Within DFT-r2SCAN, the Nb9B2N8(10-12) surface (P-6m2, #187) is found to have a surface energy γ of 2.69 J m⁻².
The (111) surface of ScPt2Zn (Fm-3m) was studied in DFT-r2SCAN (remark: perhaps lowered by a distortion), where its surface energy γ equals 1.49 J m⁻².
Within DFT-PBEsol, the (001) surface of Ir6BeZnGa4 (P4mm) is found to have a surface energy γ of 1.98 J m⁻².
the CaBa2B2N4(1 0 0) surface (Cmmm, #65) was studied in r2SCAN+rVV10, where its surface energy γ equals 1.14 J m⁻².
the In2Zr(1 1 4) surface (I41/amd, #141) was studied in DFT-r2SCAN, where its surface energy γ equals 1.08 J m⁻².
Within DFT-r2SCAN, the Ga2Fe5Si(1 1 4) surface (I4/mmm, #139) is found to have a surface energy γ of 1.51 J m⁻².
Within DFT-r2SCAN, the (331) surface of Y2OsRh (Fm-3m) is found to have a surface energy γ of 1.76 J m⁻².
Within DFT-r2SCAN, the (001) surface of NaGdPd14S16 (C2) is found to have a surface energy γ of 0.84 J m⁻².
Within DFT-r2SCAN, the (11-2) surface of PbCu16Cd8Si7Te8S24 (Cm) (remark: may be polar) is found to have a surface energy γ of 0.42 J m⁻².
Within DFT-r2SCAN, the (201) surface of GeSiB5 (C2) is found to have a surface energy γ of 2.39 J m⁻².
Within DFT-r2SCAN, the Cs2SiF6(1 1 1) surface (Fm-3m, #225) is found to have a surface energy γ of 0.12 J m⁻².
the Zn3Ni20B6(1 1 0) surface (Fm-3m, #225) (nonmagnetic calculation) was studied in DFT-r2SCAN, where its surface energy γ equals 2.44 J m⁻².